Crystal, System, Method, Remark, ω_harm [cm-1]
bixbyite In2O3, "carbon–titanium defect pair (C_{O}–Ti_{In}), charge +1, C1 symmetry, local vibrational mode: the 2nd highest of 2", RPBE at r2SCAN's lattice, "its lab check passed, but had no case like this", 681